formula; symmetry; system; theory; lattice thermal conductivity along c at 300 K by the Boltzmann equation in PBEsol [W/(m K)]; lab value
chalcopyrite ZnGeP2; -; temperature: 300; DFT-PBEsol; 40.74; thermal conductivity 36 W/(m K) (chalcopyrite, single crystal, along c)
AgZnGaTe3; C222_1; temperature: 300; DFT-PBEsol; 3.94; -
chalcopyrite AgGaTe2; -; temperature: 300; DFT-PBEsol; 2.48; thermal conductivity 1 W/(m K) (chalcopyrite, 300 K)
MgAl2O4 spinel; -; temperature: 300; DFT-PBEsol; 33.25; thermal conductivity 14.6 W/(m K) (spinel, 298 K)
BaSb2O6; P-31m; temperature: 300; DFT-PBEsol; 3.56; -
TiSn7O16; Immm; temperature: 300; DFT-PBEsol; 20.62; -
KAlTe2; I4/mcm; temperature: 300, grain: 20; DFT-PBEsol; 3.63; -
AgMg2GaSe4; I-42m; temperature: 300; DFT-PBEsol; 2.17; -
NaScGe2O6; C2/c; temperature: 300; DFT-PBEsol; 3.13; -
Ag2ZnSiS4; Pc; temperature: 300; DFT-PBEsol; 0.81; -
AlGeO3; P-31m; temperature: 300; DFT-PBEsol; 28.58; -
ordered Sn0.875Ge0.125O2; Immm; temperature: 300; DFT-PBEsol; 24.90; -